Simulation summary

Within SevenNet-0 (machine-learned potential), tetragonal DyMn₂GeSi (space group No. 107) (remark: without LO-TO splitting) is found to have a maximum zone-center phonon frequency (no LO-TO splitting) of 337 cm^-1.